First-principles data

At the PBEsol level, Sb substituting for Pt (next to 2 Cu and 10 Pt) in Pt7Cu (space group Fm-3m) (1 in 28) shows a density of states within about 0.4 eV of the Fermi energy of 1.044 states/eV per atom.
At the LDA level, a neutral gallium vacancy in tetragonal Ti5Fe4Ga (space group P4/mmm) (supercell size: 40 atoms) shows a density of states within about 0.4 eV of the Fermi energy of 0.674 states/eV per atom.
According to HSE06, orthorhombic Pt2Al (space group Pnma) has a density of states within about 0.4 eV of the Fermi energy of 0.278 states/eV per atom, a G_Hill of 70.40 GPa, a Young's modulus E in the Hill approximation of 191.2 GPa, a VRH Poisson's ratio of 0.358, a longitudinal sound velocity v_l (polycrystalline) of 4.473 km/s and a polycrystalline shear wave velocity of 2.104 km/s.
According to LDA, tetragonal Ag9In2Ga (space group P4/mmm) has a density of states within about 0.4 eV of the Fermi energy of 0.325 states/eV per atom.
At the LDA level, cubic TiCoNiZn (space group F-43m) shows a density of states within about 0.4 eV of the Fermi energy of 0.758 states/eV per atom.
At the MS1 level, In substituting for Al (site 3 of 3) in Co5NiAl6 (space group P2/m) (1 in 18) shows a density of states within about 0.4 eV of the Fermi energy of 0.507 states/eV per atom.
At the PBEsol level, a substitutional calcium impurity at the vanadium site in A15 V3Pd (1 out of 24) shows a density of states within about 0.4 eV of the Fermi energy of 1.241 states/eV per atom.
At the r2SCAN+rVV10 level, a neutral manganese vacancy in tetragonal MnIr7 (space group I4/mmm) (supercell size: 32 atoms) shows a density of states within about 0.4 eV of the Fermi energy of 0.963 states/eV per atom, a spin polarisation near the Fermi level of 8.06 %, a net μ_spin per cell of 3.653 μB and a largest local spin magnetic moment μ_spin of 3.764 μB.
At the r2SCAN-L level, a neutral B interstitial in Sr4ZnIn (space group P4/mmm) (24-atom cell) shows a density of states within about 0.4 eV of the Fermi energy of 0.805 states/eV per atom.
According to PBEsol, a substitutional nitrogen impurity at the carbon site in rhombohedral nickel carbide (space group R-3c) (1 out of 8) has a density of states within about 0.4 eV of the Fermi energy of 0.636 states/eV per atom.
At the HSE06 level, a substitutional ruthenium impurity at the indium site in cubic PdIn (space group Pm-3m) (1 out of 16) shows a density of states within about 0.4 eV of the Fermi energy of 0.311 states/eV per atom.
According to r2SCAN, orthorhombic MgZr3N (space group Cmcm) has a density of states within about 0.4 eV of the Fermi energy of 0.604 states/eV per atom.
According to r2SCAN, TaW4S8Se2 (space group P1) (remark: doubtful: the average over energy may be far from the value at the Fermi level itself, and can even change the other way) has a density of states within about 0.4 eV of the Fermi energy of 0.225 states/eV per atom.
According to r2SCAN, a substitutional iron impurity at the manganese site in trigonal Mn2Rh3Sb (space group P-3m1) (1 out of 12) has a density of states within about 0.4 eV of the Fermi energy of 0.395 states/eV per atom, a spin polarisation near the Fermi level of 7.24 %, a net μ_spin per cell of 60.84 μB and a largest local spin magnetic moment μ_spin of 4.015 μB.
According to PBEsol, a neutral tin vacancy in orthorhombic SnGe5 (space group Pmm2) (supercell size: 24 atoms) has a density of states within about 0.4 eV of the Fermi energy of 0.270 states/eV per atom.
According to LDA, tetragonal Ni5GaBi (space group P4/mmm) has a density of states within about 0.4 eV of the Fermi energy of 0.776 states/eV per atom.